DFT results

Q: What does HSE06@PBE give for monoclinic Ag5PS4ICl (space group Pm, #6)?
A: The theoretical band gap is 2.3 eV.

Task: estimate the DFT (LDA) result for a nanosheet of trigonal GaInSeTe (space group P3m1, #156) (layer number N = 1).
Answer: cleavage energy 0.2 J/m2

Q: What does PBE+rVV10L give for the (001) surface of HfSnO4 (space group P2/c) (7.9 Å film) (remark: doubtful: it includes the strain energy of another functional's geometry)?
A: The surface energy is 1.4 J/m2.

Q: What does RPBE give for tetragonal AuCo (space group P4/mmm, #123)?
A: The longitudinal speed of sound in a polycrystal is 3.740 km/s, the transverse speed of sound in a polycrystal is 1.615 km/s and the elastic Debye temperature is 219.2 K.